Simulation summary

Compound  Space group  Theory  Result
Cs6 Ge6 Tl6 Zn1  R-3, no. 148  r2SCAN  formation enthalpy -0.18 eV atom⁻¹
LaZn10Al2  Fmmm  r2SCAN  phonon-limited resistivity at 300 K along the most conductive direction (r2SCAN, with any spin-orbit correction) 16.21 uOhm cm